Calculations on Sr<sub>5</sub>Ga<sub>3</sub> in I4/mcm with r²SCAN yield a density of 3.79 g/cm³, an energy above competing phases of 12 meV/atom, a cohesive energy of 2.56 eV/atom and a states at Fermi level of 0.57 per eV per atom.
With r²SCAN, we obtain for YCoCu in Imma a density of 7.27 g/cm³, an energy above competing phases of 100 meV/atom, a cohesive energy of 4.34 eV/atom and a states at Fermi level of 0.54 per eV per atom.
With r²SCAN+rVV10, we obtain for La2SiO5 in C2/c a density of 5.29 g/cm³, an energy above competing phases of 30 meV/atom and a cohesive energy of 7.06 eV/atom.
Calculations on AgAu<sub>5</sub>Si in P4/mmm with r²SCAN+D4 yield a density of 15.31 g/cm³, an energy above competing phases of 6 meV/atom and a states at Fermi level of 0.28 per eV per atom.
Calculations on Ba<sub>2</sub>PaO<sub>4</sub> in Pbam with r²SCAN yield a density of 7.25 g/cm³, an energy above competing phases of -5 meV/atom and a cohesive energy of 6.45 eV/atom.
With r²SCAN, we obtain for LaMnFeSi<sub>2</sub> in I-4m2 a density of 5.74 g/cm³, an energy above competing phases of 24 meV/atom, a cohesive energy of 4.78 eV/atom and a states at Fermi level of 0.20 per eV per atom.
Calculations on TaFeB in P-62m with r²SCAN yield a density of 12.49 g/cm³, an energy above competing phases of 32 meV/atom, a cohesive energy of 6.84 eV/atom and a states at Fermi level of 0.39 per eV per atom.
Calculations on SrAs<sub>2</sub>O<sub>6</sub> in P-31m with r²SCAN yield a density of 4.92 g/cm³, an energy above competing phases of -100 meV/atom and a cohesive energy of 4.63 eV/atom.
Calculations on CsLi<sub>2</sub>BS<sub>3</sub> in Pnma with r²SCAN yield a density of 2.60 g/cm³, an energy above competing phases of -5 meV/atom and a cohesive energy of 3.95 eV/atom.
Calculations on Ag<sub>2</sub>GeTe<sub>2</sub>Se in Imm2 with r²SCAN yield a density of 5.87 g/cm³, an energy above competing phases of 45 meV/atom, a cohesive energy of 2.89 eV/atom and a states at Fermi level of 0.21 per eV per atom.
Calculations on 1T-CrTe<sub>2</sub> in P-3m1 with r²SCAN+rVV10 yield a density of 6.54 g/cm³, an energy above competing phases of 18 meV/atom, a cohesive energy of 3.28 eV/atom and a states at Fermi level of 0.43 per eV per atom.
With r²SCAN+rVV10, we obtain for Sr<sub>2</sub>AsCl in R-3m a density of 3.87 g/cm³, an energy above competing phases of 24 meV/atom and a cohesive energy of 4.06 eV/atom.